Simulation summary

At the DFT-HSE06 level, the (100) surface of ordered Zr₀.₅Ti₀.₅O₂ in #119 (3.9 Å thick layer) shows an electron affinity of 2.9 eV. At the DFT-PBE level, the (110) surface of chalcopyrite CuGaSe2 in I-42d (5.9 Å film) shows an electron affinity of 4.6 eV. As measured, CuGaSe2 (I-42d) has an electron affinity of 4 eV. At the DFT (LDA) level, a sheet of ordered Sn₀.₅Ge₀.₅Se₀.₅Te₀.₅ in #26 (layer count 3) (remark: doubtful) shows an electron affinity of 4.0 eV. At the DFT-PBEsol level, the (112̄0) surface of cadmium indium aluminum oxide CdInAlO₄ in #160 (8.3 Å thick layer) shows an electron affinity of 4.7 eV. At the PBE+D3(BJ) level, a sheet of Bi1 Sb1 Se1 Te2 in #160 (layer count 2) (remark: doubtful) shows an electron affinity of 4.2 eV. According to HSE03, the (010) surface of Ge1 Sc2 Se1 Te3 in #44 (8.8 Å thick layer) has an electron affinity of 3.8 eV. At the r2SCAN+D3(BJ)-ATM level, the (010) surface of scandium indium copper oxide ScIn₂Cu₃O₆ in #12 (9.8 Å thick layer) shows an electron affinity of 3.5 eV. At the PBE+D3(BJ) level, the (112̄0) surface of As4 Cd1 In4 S1 in #160 (6.5 Å thick layer) shows an electron affinity of 4.3 eV. At the PBE0@PBE level, the (001) surface of rocksalt NaCl (14.0 Å thick layer) shows an electron affinity of 1.0 eV. In the lab, NaCl (Fm-3m) shows an electron affinity of 0.5 eV (single crystal, from Ag vacuum threshold minus Ag contact barrier, internal photoemission threshold). According to HSE06@PBE, the (112̄0) surface of sodium yttrium sulfide NaYS₂ in #166 (4.0 Å thick layer) has an electron affinity of 2.1 eV. According to DFT-PBEsol, the (112̄0) surface of As1 In3 N1 P1 in #156 (4.0 Å thick layer) has an electron affinity of 3.8 eV. According to DFT-r2SCAN, the (111) surface of antifluorite K₂Te (19.0 Å thick layer) has an electron affinity of 1.1 eV. According to AM05, the (100) surface of ordered Hf₀.₅Ti₀.₅O₂ in #4 (4.9 Å thick layer) has an electron affinity of 4.5 eV. At the DFT-HSE06 level, the (112̄0) surface of CuPt-ordered InSb₀.₅As₀.₅ in #160 (4.4 Å thick layer) shows an electron affinity of 3.4 eV. At the r2SCAN+D3(BJ) level, a sheet of Ag1 Bi1 Cl1 P1 in #160 (1-layer slab) (remark: doubtful) shows an electron affinity of 3.5 eV. According to DFT-r2SCAN, the (110) surface of InSb-I (13.8 Å thick layer) has an electron affinity of 4.0 eV. Measurements on it find an electron affinity of 4.59 eV (single crystal, (110) face, photoelectric threshold minus gap).